First-principles data

Q: What does PBEsol + non-self-consistent spin-orbit coupling on rescaled r²SCAN geometries give for a suspended (110)-oriented film, 0.89 nm in thickness, of Mo (space group Im3̄m, no. 229) (4-atomic-layer film with current flowing along [11̄1̄] at 300 K) (remark: not checked against measurements)?
A: The ballistic conductance per width is 18.9 G₀/nm, the ballistic conductance per cross-sectional area is 1.66 ×10¹⁵ S/m², the ratio to the bulk's ballistic conductance per area is 1.30 and the ratio to the bulk's conductivity (at the same constant relaxation time) is 1.04.

Q: What does PBEsol on rescaled r²SCAN geometries give for a suspended (111)-oriented film, 3.03 nm in thickness, of IrAl (space group Pm3̄m, no. 221) (35 atomic layers, Al-terminated on both sides, T = 300 K, transport along [12̄1]) (remark: not checked against measurements)?
A: The ballistic conductance per width is 11.8 G₀/nm, the ballistic conductance per cross-sectional area is 0.304 ×10¹⁵ S/m², the ratio to the bulk's ballistic conductance per area is 0.932 and the ratio to the bulk's conductivity (at the same constant relaxation time) is 0.763.

Q: What does PBEsol on rescaled r²SCAN geometries give for a suspended (110)-oriented film, 0.71 nm in thickness, of CuAl₂ (space group I4/mcm, no. 140) (7 atomic planes, Al termination top and bottom, bulk-truncated d12(Al–Cu) = 0.77 Å, 300 K, I ∥ [11̄1̄]) (remark: not checked against measurements)?
A: The ballistic conductance per width is 10.0 G₀/nm, the ballistic conductance per cross-sectional area is 1.10 ×10¹⁵ S/m², the ratio to the bulk's ballistic conductance per area is 1.12 and the ratio to the bulk's conductivity (at the same constant relaxation time) is 1.02.

Q: What does RPBE on rescaled r²SCAN geometries give for a suspended (110)-oriented film, 1.9 nm in thickness, of RuAl (space group Pm3̄m, no. 221) (9 layers of atoms, upper face decorated with ordered oxygen adatoms (7.9 nm⁻²), J ∥ [11̄0], T = 300 K) (remark: not checked against measurements; functionals differ widely on its moments)?
A: The ballistic conductance per width (Fermi level shifted by -0.2 eV) is 21.0 G₀/nm, the ballistic conductance per width (Fermi level shifted by -0.1 eV) is 20.7 G₀/nm, the ballistic conductance per width (Fermi level shifted by +0.1 eV) is 18.2 G₀/nm and the ballistic conductance per width (Fermi level shifted by +0.2 eV) is 15.8 G₀/nm.

Task: estimate the r²SCAN result for a suspended (101̄0)-oriented film, 0.94 nm in thickness, of Ru (space group P6₃/mmc, no. 194) (8-atomic-layer slab, Ru termination on both sides, each cut 0.78 Å above the adjacent layer, 300 K, current ∥ [12̄10]) (remark: not checked against measurements; magnetic here, unlike the bulk, perhaps spuriously; functionals differ widely on its moments).
Answer: ballistic conductance per width (Fermi level shifted by -0.2 eV) 15.5 G₀/nm, ballistic conductance per width (Fermi level shifted by -0.1 eV) 16.0 G₀/nm, ballistic conductance per width (Fermi level shifted by +0.1 eV) 18.7 G₀/nm and ballistic conductance per width (Fermi level shifted by +0.2 eV) 19.9 G₀/nm

Q: What does PBEsol on rescaled r²SCAN geometries give for a free-standing 1.86 nm thick (111) film of Cu (space group Fm-3m) (9 atomic layers, with 9 F atoms/nm² adsorbed in an ordered layer on the top face, 300 K, current along [10-1]) (remark: not checked against measurements)?
A: The ballistic conductance per width is 21.0 G₀/nm, the ballistic conductance per cross-sectional area is 0.881 ×10¹⁵ S/m², the ratio to the bulk's ballistic conductance per area is 0.744, the ratio to the bulk's conductivity (at the same constant relaxation time) is 0.579 and the ratio to the clean film's ballistic conductance (along the same crystal direction) is 0.737.

Task: estimate the RPBE on rescaled r²SCAN geometries result for a free-standing 0.44 nm thick (0001) film of NbSi2 (space group P6222) (2 atomic layers, 300 K, current along [11-20]) (remark: not checked against measurements).
Answer: ballistic conductance per width (Fermi level shifted by -0.2 eV) 3.60 G₀/nm, ballistic conductance per width (Fermi level shifted by -0.1 eV) 3.62 G₀/nm, ballistic conductance per width (Fermi level shifted by +0.1 eV) 3.64 G₀/nm and ballistic conductance per width (Fermi level shifted by +0.2 eV) 3.28 G₀/nm

Q: What does PBEsol on rescaled r²SCAN geometries give for a suspended (110)-oriented film, 1.05 nm in thickness, of RhAl (space group Pm3̄m, no. 221) (5 layers of atoms, upper face decorated with ordered nitrogen adatoms (8 nm⁻²), J ∥ [001], T = 300 K) (remark: not checked against measurements; functionals differ widely on its moments)?
A: The ballistic conductance per width is 8.42 G₀/nm, the ballistic conductance per cross-sectional area is 0.621 ×10¹⁵ S/m², the ratio to the bulk's ballistic conductance per area is 1.29, the ratio to the bulk's conductivity (at the same constant relaxation time) is 0.935 and the ratio to the clean film's ballistic conductance (along the same crystal direction) is 0.922.